According to r2SCAN+rVV10, the etch step (*O)3Si(OH) + HCl(g) → (*O)2SiCl(OH) + *OH (HCl breaking the Si-O back bond) on α-quartz SiO₂(101̄0) at 7.6 vicinal silanol groups/nm² (in-plane cell area of 1.31 nm²) (remark: so low a frequency is only rough) has a lower bound on the magnitude of the TS imaginary frequency of 194 1/cm.